crystal  symmetry  case  method  remark  top zone-centre optical mode [cm⁻¹]
Ga₄NP₃  Pmm2  -  PET-MAD-S 1.6 (machine-learned potential)  without LO-TO splitting  544
TiSn2Se6  C2/m  -3.6% uniaxial strain along [010]  r2SCAN+D3(BJ)  without LO-TO splitting  275